Simulation summary

[HSE06] SrO2 (Pnma), -1.6% (001) biaxial strain: calculated Eg (direct) = 4.728 eV, median of the energy distribution of optical transitions = 11.60 eV